Computed values

Rb2TiBr6 (Fm-3m) by PBEsol -> volume 31 A^3/atom